Simulation summary

zinc hexafluorozirconate (ZnZrF6) (R-3), [0001] axis strained uniaxially by +1.6% by DFT-PBEsol -> lattice parameter along the a axis 5.642 Å, c-axis length 14.17 Å, density 3.451 g/cm^3, nearest-neighbor distance averaged over all atoms 2.010 Å, shortest Zr–neighbor distance in the first coordination shell 2.008 Å, longest Zr bond length in the first coordination shell 2.008 Å
SrCu2P4 (I4/mmm) by DFT-HSE06 -> electronic DOS in a window of about ±0.2 eV centered on the Fermi energy 0.218 states/eV per atom